Computed values

* O/TiN(111) (1 ML in bulk-continuation N sites, 1/3 of the O present as OH), F atom (in F4S, which has no bond to the surface; bonded to S; accepting an H bond from O; one of 2 alike) of reacted SF6 (split into F4S (with no bond to the surface) and 2 × F (on Ti)), coverage 1.08 per nm²: r²SCAN+rVV10 (remark: an idealized termination; other products may be lower) F–S bond length 1.76 Å, H···A contact length of the accepted hydrogen bond (D = O) 1.76 Å, height z (z = 0 at the top heavy atom of the adsorbate-free surface) 2.5 Å
* pristine RuAl (110) facet, F atom (in F3S; bonded to S; one of 3 alike) of reacted SF6 (split into F3S (on Ru), 2 × F (on Al and Ru) and F (on Al)), coverage 1.00 per nm²: r²SCAN+rVV10 (remark: other products may be lower) F–S bond length 1.59 Å, height z (z = 0 at the top heavy atom of the adsorbate-free surface) 3.2 Å
* bare Ir(111), F atom (in F3S; bonded to S; one of 3 alike) of reacted SF6 (split into F3S (on Ir) and 3 × F (on Ir)), coverage 0.98 per nm²: r²SCAN+rVV10 (remark: other products may be lower) F–S bond length 1.55 Å, height z (z = 0 at the top heavy atom of the adsorbate-free surface) 3.1 Å